crystal & symmetry & case & functional & result \\
\hline
CoGe2 & Fm-3m & - & r2SCAN meta-GGA & formation energy -0.01 eV/atom \\
UFeC2 & P4/nmm & no spin & r2SCAN meta-GGA & volume 10.9 Å³/atom \\
monoclinic MnS4Sb2 & - & - & r²SCAN+rVV10 & magnetic moment 0.00 μB/atom \\
Pd5Te4 & Pmm2 & - & r²SCAN, from the Fermi surface & mean plasma frequency 3.16 eV \\